Calculated properties

When a two-dimensional crystal of orthorhombic InSb₃S₆ [Cmc2₁] (2L) is calculated with DFT (LDA), the electron affinity χ is 4.69 eV. We ran DFT (LDA) on Hf2ZrS4Se2 [C2] (remark: doubtful: it includes the strain energy of another functional's geometry) and found that its formation energy is -1.56 eV/atom.